Formula  Symmetry  System  Method  Remark  Formation energy [eV]
monoclinic ordered Mg<sub>0.125</sub>Zn<sub>0.875</sub>O  Pm, No. 6  neutral O vacancy (V<sub>O</sub>) (site 2 of 8), supercell size: 32 atoms, reference: pure elements  PBE  -  4.17
zinc-blende GaAs  -  neutral As-on-Ga antisite (As<sub>Ga</sub>), 32-atom supercell, As-rich conditions  LDA  -  1.49
cubic AgSe  F-43m, No. 216  neutral Se vacancy (V<sub>Se</sub>), 32-atom supercell, Se-rich conditions  r2SCAN  -  0.20
tetragonal GaSnTe<sub>2</sub>  P4/mmm, No. 123  neutral Sn vacancy (V<sub>Sn</sub>), supercell size: 32 atoms, reference: pure elements  revTPSS  doubtful: it includes the strain energy of another functional's geometry  0.67